DFT results

| Crystal | Symmetry | Case | Functional | Remark | Result | experiment |
|---|---|---|---|---|---|---|
| CoPt₂Ni | Cmmm | Fe on the Co site, 25% Fe | AM05 | - | electronic density of states near the Fermi level (within about 0.4 eV) 1.247 states/eV per atom; DOS spin polarization near EF -43.23 %; net spin magnetization integrated over the cell 14.47 μB; largest local magnetic moment (spin contribution) 2.976 μB | - |
| Al5As4Sb | R3m | (11-20) surface, 8.2 Å film | PET-OMAD-S (machine-learned potential) | - | surface energy per unit area 0.69 J m-2 | - |
| (001) diamond cubic silicon surface | - | 15.0 Å film, hydrogen-capped | GGA-PBE | - | theoretical electronic band gap 1.00 eV | bulk Si (diamond structure, Fd-3m): band gap = 1.12 eV |
| (001) TaNb₂C₃ surface | I4/mmm | 13.5 Å film | GGA-PBEsol | doubtful: it includes the strain energy of another functional's geometry | surface energy per unit area 1.75 J m-2 | - |
| BiSbSe₂Te | R3m | sheet, 1 layer | MACE-MPA-0 (machine-learned potential) | doubtful: it includes the strain energy of another functional's geometry | ΔHf -0.26 eV per atom | - |
| Al₂TaNbO₈ | Cm | neutral vacancy on the Al sublattice (site 1 of 2), 36-atom cell, from the pure elements | GGA-PBEsol | - | formation enthalpy 13.13 eV | - |
| (010) Ga₅AsSb₄ surface | Cm | 8.5 Å film | DFT-LDA | - | theoretical Eg^dir 0.902 eV | bulk GaAs0.2Sb0.8 (alloy, F-43m): band gap = 0.68 eV (polycrystal, 300 K, optical) |
| γ-aluminum hydride | - | neutral vacancy on the H sublattice (site 2 of 4), 48-atom cell | TPSS | - | net spin magnetization integrated over the cell 1 μB; largest local magnetic moment (spin contribution) 0.072 μB | - |
| FeCoB | Fmmm | Mn on the Fe site, 1 in 12 | GGA-PBEsol | - | ΔE_sub -0.07 eV | - |
| rutile TiO2 | P42/mnm | (110) surface, 12.9 Å film | PW91 | - | EA 5.13 eV | TiO2 (rutile, P42/mnm): electron affinity = 3.9 eV (approximate) |
| CrF3 | R-3c | Zn substituting for Cr, 12.5% Zn | r²SCAN | - | theoretical widest gap in the density of states around EF 1.996 eV; theoretical E_LUMO − E_HOMO 0.000 eV | - |
| Ag2PdSn | Pmmn | (100) surface, 4.7 Å film | GGA-PBEsol | - | electronic density of states near the Fermi level (within about 0.2 eV) 0.538 states/eV per atom | - |
| RhCoAl2 | P4/mmm | neutral Rh-on-Co antisite, 32-atom cell, from the pure elements | r²SCAN | - | formation enthalpy -1.11 eV | - |
| wurtzite AlN | P63mc | (11-20) surface, 9.3 Å film | DFT-LDA | doubtful: it includes the strain energy of another functional's geometry | surface energy per unit area 2.54 J m-2 | - |
| (110) PtPdSi₂ surface | Pmc2₁ | 9.2 Å film | GGA-PBE | - | electronic density of states near the Fermi level (within about 0.2 eV) 0.353 states/eV per atom | - |
| LaAuGe | P6₃mc | neutral N interstitial, 24-atom cell | GGA-PBE | - | maximum host-atom displacement 0.485 Å | - |